First-principles data

Compound  System  Method  Remark  Ideal coercive field from the steepest point of the switching energy profile, forward [MV/cm]  Intrinsic coercive field from max. dE/dP along the path, backward switching [MV/cm]
polar orthorhombic (Pca21) ZrO2 with Mg on 6.25% of the cation sites and compensating vacancies on 3.12% of the O sites  stress-free, one quasi-random Zr30Mg2O62 cell, uniform polarization reversal with oxygen crossing the cation planes, through Pbcm  r2SCAN meta-GGA  the same calculation in r2SCAN+rVV10 missed its lab check; real films switch at far lower fields  21.9  12.9
Hf0.5Zr0.5O2:Mg (Pca2₁, 3.12% cation-site substitution, 1.56% of O sites vacant for charge balance)  (111) thin film, in-plane biaxial strain -3%, one Zr16Hf15MgO63 quasirandom supercell, homogeneous ferroelectric switching with the path passing through the tetragonal polymorph  r2SCAN meta-GGA  the same calculation in r2SCAN+rVV10 missed its lab check; the tetragonal structure is no minimum here, so the path may pass by others; real films switch at far lower fields  13.3  6.8
polar orthorhombic (Pca21) HfO2 with Ga on 18.8% of the cation sites and compensating vacancies on 4.69% of the O sites  stress-free, one quasi-random Hf26Ga6O61 cell, uniform polarization reversal with oxygen crossing the cation planes, through Pbcm  r2SCAN+rVV10  this method missed its lab check; real films switch at far lower fields  15.9  19.8
wurtzite-structure AlN with 8.33% of its cation sites occupied by In  (0001) film, +1% biaxial strain, Al44In4N48 SQS cell, homogeneous polarization switching via the h-BN-like structure  DFT-LDA  the same calculation in r2SCAN+rVV10 missed its lab check; real films switch at far lower fields  33.8  34.0
polar Pca2₁ phase of ZrO2 with 6.25 cat.% Y and compensating vacancies on 1.56% of O sites, the Y filling adjacent cation planes perpendicular to b in turn  zero stress, Zr30Y2O63 supercell, homogeneous polarization switching via the tetragonal phase  DFT-LDA  the same calculation in r2SCAN+rVV10 missed its lab check; real films switch at far lower fields  7.7  9.0
wurtzite-structure GaN with 8.33% of its cation sites occupied by Gd  (0001) film, +2% biaxial strain, Ga44Gd4N48 SQS cell, homogeneous polarization switching via the h-BN-like structure  DFT-LDA  the same calculation in r2SCAN+rVV10 missed its lab check; real films switch at far lower fields  34.8  34.7
polar orthorhombic (Pca21) ZrO2 with Mg on 3.12% of the cation sites and compensating vacancies on 1.56% of the O sites  (111) film at +3% biaxial strain, one quasi-random Zr31MgO63 cell, uniform polarization reversal with the polar and spacer layers swapping roles  r2SCAN meta-GGA  the same calculation in r2SCAN+rVV10 missed its lab check; the polar phase is strongly distorted; real films switch at far lower fields  10.5  5.0
ZrO2:Sr (Pca2₁, 3.12% cation-site substitution, 1.56% of O sites vacant for charge balance)  zero external stress, single Zr31SrO63 SQS cell, concerted ferroelectric switching by O migration across the cation layers via Pbcm  r2SCAN+rVV10  this method missed its lab check; real films switch at far lower fields  14.5  14.5
Hf0.5Zr0.5O2:Y (Pca2₁, 6.25% cation-site substitution, 1.56% of O sites vacant for charge balance)  (001)-oriented film at -3% epitaxial strain, biaxial, one Hf15Zr15Y2O63 special quasirandom structure, uniform switching in which polar layers become spacers and vice versa  r2SCAN+rVV10  this method missed its lab check; real films switch at far lower fields  10.9  8.6
polar orthorhombic (Pca21) HfO2 with Mn on 9.38% of the cation sites and compensating vacancies on 4.69% of the O sites  stress-free, one quasi-random Hf29Mn3O61 cell, uniform polarization reversal with the polar and spacer layers swapping roles  r2SCAN meta-GGA  the same calculation in r2SCAN+rVV10 missed its lab check; the polar phase is strongly distorted; real films switch at far lower fields  7.7  3.7
wurtzite-structure Al0.67Sc0.33N with 16.7% of its cation sites occupied by La  (0001) film, +3% biaxial strain, Al24Sc16La8N48 SQS cell, homogeneous polarization switching via the h-BN-like structure  r2SCAN meta-GGA  the same calculation in r2SCAN+rVV10 missed its lab check; real films switch at far lower fields  16.6  15.2
polar orthorhombic (Pca21) Hf0.5Zr0.5O2 with Gd on 6.25% of the cation sites and compensating vacancies on 1.56% of the O sites  (111) film at +1% biaxial strain, one quasi-random Hf15Zr15Gd2O63 cell, uniform polarization reversal with the polar and spacer layers swapping roles  DFT-LDA  the same calculation in r2SCAN+rVV10 missed its lab check; real films switch at far lower fields  9.1  5.3
Al- and Ta-codoped o-HfO2 (Pca2₁), Al at 12.5% and Ta at 12.5% of the cation sublattice  zero external stress, single Hf24Al4Ta4O64 SQS cell, concerted ferroelectric switching by O migration across the cation layers via Pbcm  DFT-LDA  the same calculation in r2SCAN+rVV10 missed its lab check; real films switch at far lower fields  16.1  15.6
orthorhombic HfO2 (Pca21, No. 29) with 6.25% of its cations replaced by Al, one (001) cation plane being filled before the adjacent one is started, and 1.56% of its O sites left vacant to balance the charge  uniform switching with interconversion of polar and spacer layers, Hf30Al2O63 supercell, no external stress  DFT (PBEsol)  the same calculation in r2SCAN+rVV10 missed its lab check; another path to the same state is lower; real films switch at far lower fields  13.7  10.3
HfO2 in the polar orthorhombic Pca2_1 structure with Al replacing 3.12% and Sc replacing 3.12% of the cations, charge-balanced by vacancies on 1.56% of the O sites  zero external stress, single Hf30AlScO63 SQS cell, concerted ferroelectric switching by O migration across the cation layers via Pbcm  DFT-LDA  the same calculation in r2SCAN+rVV10 missed its lab check; real films switch at far lower fields  19.4  15.9
Hf0.5Zr0.5O2 in the polar orthorhombic Pca2_1 structure with Y replacing 6.25% and Ge replacing 3.12% of the cations, charge-balanced by vacancies on 1.56% of the O sites  zero external stress, single Zr15Hf14Y2GeO63 SQS cell, concerted ferroelectric switching by O migration across the cation layers via Pbcm  DFT (PBEsol)  the same calculation in r2SCAN+rVV10 missed its lab check; real films switch at far lower fields  18.8  17.9
wurtzite Al0.67Sc0.33N with Ti on 4.17% of the cation sites and C on 4.17% of the anion sites  stress-free, one quasi-random Al30Sc16Ti2C2N46 cell, uniform polarization reversal through the layered hexagonal structure  r2SCAN meta-GGA  the same calculation in r2SCAN+rVV10 missed its lab check; real films switch at far lower fields  12.5  11.2
polar orthorhombic (Pca21) ZrO2  (001) film at 0% biaxial strain, uniform polarization reversal with oxygen crossing the cation planes, through Pbcm  r2SCAN+rVV10  this method missed its lab check; real films switch at far lower fields  13.9  13.9
HfO2:Pb (Pca2₁, 3.12% cation-site substitution, 1.56% of O sites vacant for charge balance)  fully relaxed at zero stress, one Hf31PbO63 special quasirandom structure, uniform switching path that exchanges the polar and spacer layers  r2SCAN meta-GGA  the same calculation in r2SCAN+rVV10 missed its lab check; another path to the same state is lower; real films switch at far lower fields  17.8  13.0
wurtzite-structure Ga0.75Sc0.25N with 50% of its cation sites occupied by Al  zero stress, one Al24Sc12Ga12N48 SQS supercell, coherent switching path through the planar layered-hexagonal structure  DFT (PBEsol)  the same calculation in r2SCAN+rVV10 missed its lab check; real films switch at far lower fields  17.8  17.4
wurtzite-structure GaN with 8.33% of its cation sites occupied by Nd  zero stress, one Ga44Nd4N48 SQS supercell, coherent switching path through the planar layered-hexagonal structure  DFT (PBEsol)  the same calculation in r2SCAN+rVV10 missed its lab check; real films switch at far lower fields  35.0  34.7
wurtzite AlN with Sc on 25% of the cation sites  (0001) film at +2% biaxial strain, one quasi-random Al36Sc12N48 cell, uniform polarization reversal through the layered hexagonal structure  r2SCAN+rVV10  this method missed its lab check; real films switch at far lower fields  18.0  17.5
ZrO2 in the polar orthorhombic Pca2_1 structure with Y replacing 6.25% and Sc replacing 6.25% of the cations, charge-balanced by vacancies on 3.12% of the O sites  fully relaxed at zero stress, one Zr28Y2Sc2O62 special quasirandom structure, uniform switching path that exchanges the polar and spacer layers  r2SCAN+rVV10  this method missed its lab check; a more distorted form of the stress-free polar phase is lower; real films switch at far lower fields  6.3  3.8
polar orthorhombic (Pca21) HfO2 with Si on 6.25% of the cation sites  (001) film at 0% biaxial strain, one quasi-random Hf30Si2O64 cell, uniform polarization reversal with oxygen crossing the cation planes, through Pbcm  r2SCAN meta-GGA  the same calculation in r2SCAN+rVV10 missed its lab check; real films switch at far lower fields  20.0  20.0